{"compound": "CaF2", "space_group": "Fm-3m", "system": "Sc on Ca's site, with the pure elements as reservoirs", "method": "r2SCAN with HSE06 band edges", "remark": "not checked against measurements", "defect formation energy with EF halfway between the VBM and CBM [eV]": -0.74, "q minimizing the formation energy E_f(q) at EF = Eg/2 above the VBM [e]": 1}
{"compound": "zinc-blende GaAs", "space_group": "F-43m", "system": "interstitial Cl, with the pure elements as reservoirs", "method": "r2SCAN with HSE06 band edges", "remark": "a lower state may be missing; not checked against measurements", "defect formation energy with EF halfway between the VBM and CBM [eV]": 1.85, "q minimizing the formation energy E_f(q) at EF = Eg/2 above the VBM [e]": 1}